Simulation summary

r²SCAN run on (011)-oriented VSr₂O₄Cl surface [Pbcm], top layer O, then Cl finished: shift of the outer O atoms toward the vacuum, relative to the slab midplane = -0.02 Å
HSE run on (011)-oriented Bi₂BaO₆ surface [Fddd], top layer O, then O and Bi, from the bulk band edges finished: ionization potential = 8.06 eV
r²SCAN run on corundum aluminum(III) oxide [R-3c], interstitial potassium diffusion, +1 charge state finished: migration barrier in the (0 0 1) plane = 2.80 eV, upper-bound migration barrier for 3D percolation = 2.86 eV
HSE run on Ga₄LaNaS₈ [Fddd], Mg_Ga center, site multiplicity 32, Wyckoff letter h, frac. coords 0.09 0.3 0.25 (remark: further charges may be stable) finished: trap level E_t − E_v (−/+) = 0.45 eV, trap depth E_c − E_t (−/+) = 2.77 eV
r²SCAN run on (10-10)-oriented Ru₃YbB₂ surface [P6/mmm], top layer B, then 2 Ru finished: work function Φ = 5.26 eV
r2SCAN+rVV10 run on Sn₂Zn₂As₃P [C2], V_Zn× center, under zinc-rich conditions finished: unrelaxed defect formation energy = 2.95 eV, total magnetic moment change ΔM = 0.0 μB
HSE run on SrSiS3 [C2/m], (100) surface, ending in Sr over 2 S, from the bulk band edges finished: EA = 3.00 eV
r2SCAN with HSE06 band edges run on SrSnS3 [Pnma], La on Sr's site, in the growth that favours it most finished: charge-state +1 formation energy (E_F at the VB maximum) = -1.06 eV, charge-state 0 formation energy (E_F at the VB maximum) = 0.52 eV
r2SCAN with HSE06 band edges run on GeAs₂O₄ [P2₁/c], V_Ge center (remark: further charges may be stable) finished: unpaired electron count at charge 0 = 0.00, unpaired electron count at charge -1 = 1, unpaired electron count at charge -2 = 0.00
CCSD(T) embedded in RPA+ run on diamond-cubic elemental silicon, interstitial indium diffusion, +1 charge state finished: 3D migration barrier = 1.24 eV
r²SCAN run on (10-11)-oriented In₂CaP₂ surface [P6₃/mmc], top layer a half layer of CaIn₂, then In finished: work function Φ = 3.29 eV
r²SCAN run on HfO2 [Pca21], Sc on Hf's site next to Sc on Hf's site finished: metastable trap level E_t − E_v (−/0) = 0.54 eV, metastable trap level E_t − E_v (2−/−) = 0.38 eV
r2SCAN+rVV10 with HSE06 band edges run on tungstenite (tungsten(IV) sulfide) [P6₃/mmc], Alᵢ center, at the chemical potential limit most favorable to the defect (remark: further charges may be stable) finished: defect formation energy at mid-gap = 3.18 eV
HSE run on β-gallium sesquioxide [C2/m], interstitial germanium diffusion, +2 charge state finished: migration energy barrier along the [0 1 0] direction = 0.83 eV
DD-RSH-CAM run on TbPO4 [I41/amd], F on O's site (remark: 4f levels left out) finished: trap level E_t − E_v (−/+) = 6.31 eV, trap depth E_c − E_t (−/+) = 3.68 eV
r2SCAN+rVV10 run on (100)-oriented ordered Mg₀.₄Cd₀.₆Se surface [I-4m2], top layer Mg₂Cd₃Se₅, then Mg₂Cd₃Se₅ finished: surface energy σ = 0.54 J/m2
r2SCAN+rVV10 with HSE06 band edges run on Ag₃SbSe₄ [Pmn2₁], Cr_Sb center, at the chemical potential limit most favorable to the defect finished: charge-state +1 formation energy (E_F at the VB maximum) = 1.19 eV, charge-state 0 formation energy (E_F at the VB maximum) = 1.25 eV, charge-state -1 formation energy (E_F at the VB maximum) = 1.83 eV
r²SCAN run on (101)-oriented AgTh₂ surface [I4/mcm], top layer Th, then Ag finished: surface energy σ = 1.26 J/m2
r²SCAN run on barium trimolybdate [P2₁/c], V_O× center, lattice site 4e, (x, y, z) = (0.11, 0.15, 0.66), at the O-rich chemical potential finished: unrelaxed defect formation energy = 4.62 eV, total magnetic moment change ΔM = 0.0 μB
r2SCAN with HSE06 band edges run on zinc monoarsenide [Pbca], Ge_As center, at the chemical potential limit most favorable to the defect finished: defect formation energy at mid-gap = 0.66 eV
r²SCAN run on (01-1)-oriented ordered W₀.₅Mo₀.₅O₂ surface [P-1], top layer 2 O, then WMo finished: surface energy σ = 1.54 J/m2
HSE run on Al₄Sc₂Sr₆O₁₅ [C2], Sr_Sc center (remark: further charges may be stable) finished: trap level E_t − E_v (−/+) = 1.01 eV, trap depth E_c − E_t (−/+) = 4.76 eV
r2SCAN+rVV10 with HSE06 band edges run on tetradymite-type Bi₂Te₂Se [R-3m], N_Se center, at the chemical potential limit most favorable to the defect finished: defect formation energy at mid-gap = 3.46 eV
r2SCAN with HSE06 band edges run on Zn₂GeSiP₄ [I-4], Al_Si center, at the chemical potential limit most favorable to the defect finished: defect formation energy at mid-gap = 0.09 eV
r2SCAN+U run on double perovskite MoNiBa₂O₆ [Fm-3m], V_O× center, under oxygen-rich conditions finished: total magnetic moment change ΔM = 2 μB
HSE run on Zn₄P₆ON₁₂ [I-43m], F_O center finished: trap level E_t − E_v (−/+) = 3.28 eV, trap depth E_c − E_t (−/+) = 1.36 eV
r²SCAN run on NiZn4 [I4/m], (121) surface, ending in NiZn4 over NiZn4 finished: surface energy σ = 1.05 J/m2
r2SCAN with HSE06 band edges run on Al₄Ba₃O₉ [P-1], Alᵢ center (remark: further charges may be stable) finished: spectral width of the emission at T = 300 K (h⁺ capture, initial q = +1) = 0.65 eV
r²SCAN run on (010)-oriented InNi₂Y₂ surface [Cmmm], top layer In, then Y finished: work function Φ = 4.15 eV
r²SCAN run on Zr3RuO [Cmcm], (021) surface, ending in half a plane of O over Zr finished: isotropic surface stress f (tensile positive) = 0.6 N/m
r²SCAN run on (110)-oriented InCu₂O₄ surface [I4₁/a], top layer O, then 2 Cu, from the bulk band edges finished: EA = 5.78 eV
HSE run on CaV₀.₅Sc₁.₅O₄ [P2₁/c], disordered solid solution finished: computed band gap = 3.04 eV